DFT results

| formula | space group | system | theory | lowest zone-center optical phonon frequency (negative if imaginary) [cm⁻¹] |
|---|---|---|---|---|
| TaWS3Te | P3m1 | +3% uniaxial strain along [1-100], other dimensions held | rVV10 | 19.57 |